First-principles data

AgZn (P4/mmm); PBE; D_calc 8.907 g cm⁻³; average distance from each atom to its closest neighbor 2.758 Å; min. NN distance for Ag 2.758 Å
LaHf2Zr (Pmm2); PBEsol; heat of formation 0.19 eV atom⁻¹
B2 CuZr, +1.6% uniaxial deformation along [110]; PBEsol; D_calc 7.660 g cm⁻³; average distance from each atom to its closest neighbor 2.782 Å; shortest Zr nearest-neighbour distance 2.782 Å; largest Zr–ligand distance in the first coordination shell 2.805 Å; vs experiment: unstrained CuZr (amorphous, metallic glass): density 7.33 g/cm³
ordered PbHf0.5Ti0.5O3 (Pmm2); SevenNet-0 (machine-learned potential) (remark: without LO-TO splitting); maximum zone-center phonon frequency (no LO-TO splitting) 686 cm-1
Cd2Mg2S3Se (Cm); SevenNet-l3i5 (machine-learned potential); compression modulus 50 GPa
wurtzite cadmium(II) oxide (P63mc); MACE-MPA-0 (machine-learned potential); compression modulus 91 GPa; vs experiment: CdO (Fm-3m): bulk modulus 140 GPa
In5N2P3 (Cm); r2SCAN; unit cell dimension a 6.778 Å; cell length b 3.913 Å; c-axis length 16.34 Å; D_calc 5.379 g cm⁻³; average distance from each atom to its closest neighbor 2.326 Å; angle between the a and c axes of the conventional cell 97.94 degrees
LaBiAl2O6 (P42/mcm), biaxially strained by -2% in the (001) plane; r²SCAN+D3(BJ); harmonic average of the effective mass of holes over crystal directions 0.624 m_0; E_strained − E_unstrained 10.77 meV per atom; average in-plane stress (tensile positive) -8.073 GPa
bismuth trichloride (P63/m); r²SCAN+D3(BJ); theoretical band gap Eg 3.43 eV
NbPO5 (P4/nmm); PBEsol; effective mass of electrons 1.51 m_0
ordered CoGe0.4Si0.6 (C2/m), biaxially strained by +1.5% in the (001) plane; PBEsol; density of states within about 0.2 eV of the Fermi energy 0.527 states/eV per atom; spin polarization near EF 4.52 %; max. atomic spin moment ms 0.577 Bohr magnetons; E_strained − E_unstrained 2.797 meV per atom; average in-plane stress (tensile positive) 2.896 GPa
Li4BaSe2I2 (P4/mmm); PBEsol; heat of formation -1.37 eV atom⁻¹